G₀W₀@r2SCAN + r2SCAN relaxation energies run on InAl3P4 (P-43m, no. 215), tantalum incorporated on the aluminum sublattice (Ta_Al), alloy with ordered site occupancies (remark: spin-orbit coupling matters here, and is left out; less sure for a partly filled d or f shell; the host's gap may be too narrow; not converged with the cell's size; not checked against measurements) finished: (+2/+1) double donor level above the valence band = 0.86 eV
r2SCAN with HSE06 band edges run on MgZnO2 (Pmc21, no. 26), carbon incorporated on the oxygen sublattice (C_O), ordered alloy, Wyckoff position 2a, neighbors: 2 Mg + 2 Zn, mean distance 1.98 Å (remark: an unsure finite-size correction; the host's gap may be too narrow) finished: (+6/+4) transition level above the valence band = 0.33 eV, (+6/+4) transition level below the conduction band = 3.53 eV
G₀W₀@r2SCAN + r2SCAN+rVV10 relaxation energies run on α-molybdenum trioxide, gold incorporated on the molybdenum sublattice (Au_Mo) (remark: spin-orbit coupling matters here, and is left out; less sure for a partly filled d or f shell; a charge may not be stable; an unsure finite-size correction; the carriers may be the host's own; the host's gap is unsure; not converged with the cell's size; not checked against measurements) finished: (−4/−5) transition level above the valence band = 3.24 eV
DD-RSH-CAM run on InAl7N8 (Cm, no. 8), rhenium incorporated on the indium sublattice (Re_In), alloy with ordered site occupancies (remark: spin-orbit coupling matters here, and is left out; less sure for a partly filled d or f shell) finished: (+1/0) donor level above the valence band = 3.76 eV, donor ionization energy (+1/0) = 1.45 eV, acceptor ionization energy (0/−1) = 4.33 eV, (0/−1) acceptor level below the conduction band = 0.89 eV
DD-RSH-CAM run on MgZn7Se8 (F-43m, no. 216), arsenic interstitial (As_i), alloy with ordered site occupancies (remark: a lower state may be missing; the guest may have taken a host atom's site; this method missed its lab check) finished: (+3/+1) transition level above the valence band = 0.86 eV, (+3/+1) transition level below the conduction band = 2.34 eV
HSE06 hybrid DFT run on rutile germanium dioxide (P42/mnm, no. 136), cadmium incorporated on the germanium sublattice (Cd_Ge), M_tot = 1 μ_B at q = -1, M_tot = 0 μ_B at q = -2 finished: (−1/−2) double acceptor level above the valence band = 1.43 eV, (−1/−2) double acceptor level below the conduction band = 2.35 eV
DD-RSH-CAM run on Mg3CdTe4 (P-43m, no. 215), antimony incorporated on the magnesium sublattice (Sb_Mg), alloy with ordered site occupancies (remark: spin-orbit coupling matters here, and is left out) finished: (+2/+1) double donor level above the valence band = 0.60 eV, (+2/+1) double donor level below the conduction band = 2.75 eV, (+1/0) donor level above the valence band = 2.02 eV, donor ionization energy (+1/0) = 1.34 eV, acceptor ionization energy (0/−1) = 2.51 eV, (0/−1) acceptor level below the conduction band = 0.84 eV
r2SCAN+rVV10 run on calcium ad-atom on a single freestanding sheet of 2H-phase WS2 (remark: such values missed their lab check) finished: (+2/+1) double donor level above the valence band = 0.43 eV, (+2/+1) double donor level below the conduction band = 1.54 eV, absolute (+2/+1) transition level (vacuum level = 0) = -5.52 eV
HSE06 hybrid DFT run on ZB indium phosphide, tantalum incorporated on the indium sublattice (Ta_In), lowest-energy structure taken separately for each charge finished: (+2/+1) double donor level above the valence band = 0.54 eV, ∂(ε(+2/+1) − E_VBM)/∂P = -23 meV/GPa, pressure coefficient of the (+2/+1) transition level relative to the conduction band, as depth below the CBM = 111 meV/GPa
r2SCAN meta-GGA run on 4H-silicon carbide, nitrogen incorporated on the carbon sublattice complexed with nitrogen incorporated on the carbon sublattice (N_C–N_C), lowest-energy structure taken separately for each charge (remark: the pair may not be bound; its two charges lie on unlike sites or axes; not checked against measurements) finished: (+1/0) donor level above the valence band = 2.30 eV, ∂(ε(+1/0) − E_VBM)/∂P = 22 meV/GPa, pressure coefficient of the (+1/0) transition level relative to the conduction band, as depth below the CBM = -20 meV/GPa
r2SCAN with HSE06 band edges run on ZrSiO4 (I41/amd), Mn on Si's site (remark: less sure for a partly filled d or f shell; the host's gap may be too narrow; this method missed its lab check) finished: (+2/+1) double donor level above the valence band = 0.72 eV, (+2/+1) double donor level below the conduction band = 5.72 eV, (+1/0) donor level above the valence band = 2.28 eV, donor ionization energy (+1/0) = 4.17 eV, acceptor ionization energy (0/−1) = 3.34 eV, (0/−1) acceptor level below the conduction band = 3.10 eV
G₀W₀@r2SCAN + r2SCAN+rVV10 relaxation energies run on Al2SbAs (P-4m2, no. 115), gold interstitial (Au_i), alloy with ordered site occupancies (remark: a lower state may be missing; spin-orbit coupling matters here, and is left out; less sure for a partly filled d or f shell; not converged with the cell's size; not checked against measurements) finished: (+1/−1) transition level above the valence band = 1.16 eV
HSE06 hybrid DFT run on Zn on In's site beside a vacancy of Se in free-standing monolayer InSe (remark: such values missed their lab check) finished: (+1/0) donor level above the valence band = 0.96 eV, donor ionization energy (+1/0) = 1.31 eV, absolute (+1/0) transition level (vacuum level = 0) = -5.48 eV, acceptor ionization energy (0/−1) = 1.26 eV, (0/−1) acceptor level below the conduction band = 1.00 eV, absolute (0/-1) transition level (vacuum level = 0) = -5.17 eV
HSE06 hybrid DFT run on 2H-molybdenum diselenide, cobalt interstitial (Co_i) (remark: a lower state may be missing; less sure for a partly filled d or f shell; a charge may not be stable; this method missed its lab check) finished: (+1/0) donor level above the valence band = 1.10 eV, donor ionization energy (+1/0) = 0.31 eV, acceptor ionization energy (0/−1) = 1.30 eV, (0/−1) acceptor level below the conduction band = 0.11 eV
r2SCAN meta-GGA run on amorphous ZrO2 with one added Ni atom, mean over the most stable site of each cell (remark: not checked against measurements; a learned potential made the glass) finished: (+3/+2) triple donor level above the valence band = 0.52 eV, (+2/+1) double donor level above the valence band = 2.61 eV, (+1/0) donor level above the valence band = 3.14 eV
DD-r2SCAN run on cubic gallium arsenide, nitrogen incorporated on the arsenic sublattice complexed with copper incorporated on the gallium sublattice (N_As–Cu_Ga), lowest-energy structure taken separately for each charge (remark: the spin is unsure) finished: acceptor ionization energy (0/−1) = 0.18 eV, ∂(ε(0/-1) − E_VBM)/∂P = -1 meV/GPa, pressure coefficient of the (0/-1) transition level relative to the conduction band, as depth below the CBM = 114 meV/GPa
HSE06 + a hydrogenic model with r2SCAN's band mass run on rhombohedral bismuth selenide (R-3m, no. 166), hafnium incorporated on the bismuth sublattice (Hf_Bi) (remark: spin-orbit coupling matters here, and is left out; less sure for a partly filled d or f shell; this method missed its lab check) finished: (+1/0) donor level above the valence band = 0.84 eV, donor ionization energy (+1/0) = 0.00 eV
DD-RSH-CAM + a hydrogenic model with r2SCAN's band mass run on galena (lead sulfide) (Fm-3m, no. 225), fluorine interstitial (F_i) (remark: a lower state may be missing; spin-orbit coupling matters here, and is left out; this method missed its lab check) finished: acceptor ionization energy (0/−1) = 0.00 eV, (0/−1) acceptor level below the conduction band = 0.59 eV
HSE06 hybrid DFT run on anatase titanium dioxide (I41/amd, no. 141), titanium vacancy (V_Ti), μ_tot(q = -2) = 0 μB, μ_tot(q = -3) = 1 μB, q = -2 in a metastable atomic configuration (remark: one charge is never the lowest (negative U)) finished: (−2/−3) triple acceptor level above the valence band = 1.65 eV, (−2/−3) triple acceptor level below the conduction band = 2.02 eV
HSE06 hybrid DFT run on HZO (Pc, no. 7), oxygen vacancy complexed with silicon incorporated on the hafnium sublattice (V_O–Si_Hf), O site, CN = 2 Hf + 1 Zr, ⟨d⟩ = 2.11 Å, M = 0 μB (q = 0) and 1 μB (q = -1), metastable geometry for q = 0 finished: acceptor ionization energy (0/−1) = 4.64 eV, (0/−1) acceptor level below the conduction band = 0.97 eV
HSE06 + a hydrogenic model with r2SCAN's band mass run on arsenic triselenide (C2/m, no. 12), aluminum interstitial (Al_i) (remark: a lower state may be missing; this method missed its lab check) finished: (+1/0) donor level above the valence band = 1.02 eV, donor ionization energy (+1/0) = 0.00 eV
HSE06 hybrid DFT run on nitrogen interstitial embedded in the layer of an unsupported 2H-MoS2 monolayer (remark: the same atoms are lower as another defect; a charge is only barely stable; such values missed their lab check) finished: (+1/0) donor level above the valence band = 0.15 eV, donor ionization energy (+1/0) = 2.07 eV, absolute (+1/0) transition level (vacuum level = 0) = -6.23 eV
HSE06 hybrid DFT run on hafnium oxide (Pca21, no. 29), scandium incorporated on the hafnium sublattice complexed with carbon incorporated on the oxygen sublattice (Sc_Hf–C_O), lowest-energy structure taken separately for each charge (remark: not checked against measurements) finished: (+2/−1) transition level above the valence band = 3.33 eV, ∂(ε(+2/-1) − E_VBM)/∂P = 4 meV/GPa, pressure coefficient of the (+2/-1) transition level relative to the conduction band, as depth below the CBM = 4 meV/GPa
HISS run on zincblende cadmium telluride, rhenium incorporated on the cadmium sublattice (Re_Cd), M_tot = 1 μ_B at q = +2, M_tot = 0 μ_B at q = +1 (remark: this method missed its lab check) finished: (+2/+1) double donor level above the valence band = 0.32 eV, (+2/+1) double donor level below the conduction band = 1.53 eV